First-principles data

Pb substituting for Cu in CuAl (P-6m2) (1 in 18) was studied in r2SCAN meta-GGA, where its lattice constant a equals 2.794 Å, its length of lattice vector c equals 4.115 Å, its average distance from the impurity site to the 12 nearest atoms equals 2.863 Å and its change in average atomic volume equals 4.927 %. ω-WB<sub>2</sub> was studied in r2SCAN meta-GGA, where its lattice constant a equals 3.013 Å and its length of lattice vector c equals 13.97 Å. Measurements on it find a = 2.985, c = 13.878 Å (W2B5 type, arc-melted, X-ray powder diffraction). Al<sub>2</sub>GaP<sub>2</sub>As (Imm2) was studied in r2SCAN meta-GGA, where its lattice constant a equals 3.919 Å, its unit-cell parameter b equals 3.919 Å, its length of lattice vector c equals 16.58 Å, its theoretical density equals 3.397 g/cc, its mean NN distance equals 2.389 Å and its minimum atomic pair distance r<sub>min</sub> equals 2.377 Å. PtIn<sub>2</sub> intermetallic (Fm-3m) was studied in DFT (PBEsol), where its lattice constant a equals 6.373 Å. Experiment gives PtIn2 (Fm-3m) a = 6.353 Å (fluorite). A substitutional P impurity at the Se site (P<sub>Se</sub>) (site 2 of 4) in WSSe (P3m1) (1 out of 12) was studied in PBE+D3(BJ), where its lattice constant a equals 3.213 Å, its length of lattice vector c equals 24.66 Å, its average distance from the impurity site to the 3 nearest atoms equals 2.417 Å and its change in average atomic volume equals -0.882 %. Within DFT (PBE), ordered Si<sub>0.5</sub>Sn<sub>0.5</sub> (R3m) is found to have a lattice constant a of 4.270 Å and a length of lattice vector c of 42.38 Å. the scandium aluminum nitride Sc<sub>2</sub>AlN<sub>3</sub> (I4/mmm) was studied in DFT (PBEsol), where its lattice constant a equals 3.099 Å, its length of lattice vector c equals 12.97 Å, its theoretical density equals 4.237 g/cc, its mean NN distance equals 2.092 Å and its average distance from Al to its 6 nearest neighbors equals 2.151 Å. A substitutional Sb impurity at the Se site (Sb<sub>Se</sub>) in pyrite-type RhSe<sub>2</sub> (Pa-3) (6.25% Sb-doped) was studied in DFT (PBE), where its lattice constant a equals 6.118 Å, its average distance from the impurity site to the 4 nearest atoms equals 2.606 Å and its change in average atomic volume equals 1.046 %.